[PBEsol on HSE06 geometries] SiO2 on 4H-SiC(11-20), Si on C's site (charge 0; 3.7 Å into the 4H-SiC from the interface; nearest its centre are Si at 0.0 Å, Si at 2.2 Å and Si at 2.2 Å) in a stack (remark: atoms' shifts narrowly missed their lab check; one small model of the interface): initial-state Si 2p binding-energy shift caused by the defect (mean over 4 atoms 2.2 Å from the defect's centre) = -0.49 eV, initial-state C 1s binding-energy shift caused by the defect (mean over 5 atoms 3.1 Å from the defect's centre, the lower in value of 2 sorts there) = 0.01 eV, initial-state C 1s binding-energy shift caused by the defect (one atom 3.1 Å from the defect's centre, the higher in value of 2 sorts there) = 0.11 eV, initial-state Si 2p binding-energy shift caused by the defect (one atom 3.1 Å from the defect's centre) = 0.18 eV, initial-state C 1s binding-energy shift caused by the defect (mean over 5 atoms 3.2 Å from the defect's centre) = 0.01 eV